{"compound": "LuAlB2O6", "space_group": "R-3, rhombohedral", "system": "cadmium incorporated on the aluminum sublattice, 1 of 4 replaced", "method": "r²SCAN", "length of lattice vector a [Å]": 4.726, "c-axis length [Å]": 15.37, "average of the 6 shortest interatomic distances from the doping site [Å]": 2.183, "lattice volume change on a per-atom basis [%]": 4.553}
{"compound": "Mg3CuAl3Ge2", "space_group": "P31m", "system": "neutral Ge-on-Mg antisite, 27-atom cell, from the pure elements", "method": "GGA-PBEsol", "E_f [eV]": 0.83}
{"compound": "Hf-Ta-Ru compound Hf5TaRu6", "space_group": "Immm, orthorhombic", "method": "r²SCAN+SOC", "average DOS within approximately ±0.4 eV of the Fermi level [states/eV per atom]": 0.427}
{"compound": "barium tungsten nitride BaWN3", "space_group": "P1, triclinic", "system": "neutral barium monovacancy (site 1 of 2), 30-atom supercell", "method": "HSE", "remark": "doubtful: the run may have ended in a false, metastable or unconverged electronic or spin state", "net spin magnetisation per cell [Bohr magnetons]": 0.000}
{"compound": "ZrSe2I2", "system": "two-dimensional structure", "method": "GGA-PBEsol", "VBM depth below vacuum [eV]": 5.78}
{"compound": "niobium molybdenum chromium nitride NbMo2CrN4", "space_group": "P3m1, trigonal", "system": "fluorine incorporated on the nitrogen sublattice (next to 6 Mo), 1 of 16 replaced", "method": "r²SCAN", "average DOS within approximately ±0.4 eV of the Fermi level [states/eV per atom]": 0.552}
{"compound": "Ca-Mg-Y-Zn compound CaMgYZn", "space_group": "P4mm, tetragonal", "system": "(110) surface plane, 5.0 Å slab", "method": "DFT-LDA", "remark": "doubtful: it includes the strain energy of another functional's geometry", "surface energy γ [J/m2]": 0.86}
{"compound": "magnesium gold fluoride MgAu2F8", "space_group": "C2/m, monoclinic", "method": "rVV10", "lowest optical phonon frequency at Γ (imaginary shown as negative) [cm⁻¹]": 20.89}
{"compound": "Ni5GeS2", "space_group": "I4/mmm, tetragonal", "system": "bromine incorporated on the sulfur sublattice, 1 of 8 replaced", "method": "DFT-LDA", "remark": "doubtful: it includes the strain energy of another functional's geometry", "ΔE_sub [eV]": 0.63}
{"compound": "Cs2TeCl4Br2", "space_group": "I4/mmm", "system": "neutral Cs vacancy, 36-atom cell, from the pure elements", "method": "SevenNet-l3i5 (machine-learned potential)", "E_f [eV]": 3.69}
{"compound": "scandium iron silicide Sc2Fe3Si", "space_group": "P63/mmc, hexagonal", "system": "(10-10) surface plane, 8.5 Å slab", "method": "HSE", "remark": "doubtful: it includes the strain energy of another functional's geometry", "surface energy γ [J/m2]": 1.70}
{"compound": "sulphotsumoite (Bi3Te2S)", "method": "HSE06+D3(BJ)", "theoretical occupied-unoccupied gap [eV]": 0.165}
{"compound": "Ag-Pd compound Ag3Pd5", "space_group": "Imm2, orthorhombic", "method": "DFT-LDA", "theoretical band gap [eV]": 0.00}
{"compound": "Ga4Te5Se", "space_group": "P1, triclinic", "method": "PET-OMat-S+D3(BJ) (machine-learned potential)", "compression modulus [GPa]": 29}
{"compound": "Hf-Zr-Ag compound HfZrAg", "space_group": "I4mm, tetragonal", "system": "sodium incorporated on the zirconium sublattice, 1 of 9 replaced", "method": "r²SCAN", "average DOS within approximately ±0.4 eV of the Fermi level [states/eV per atom]": 0.571}
{"compound": "Ru-Rh compound RuRh2", "space_group": "I4/mmm, tetragonal", "system": "neutral rhodium monovacancy, Ru-rich limit, 27-atom supercell", "method": "r²SCAN", "E_f [eV]": 2.56}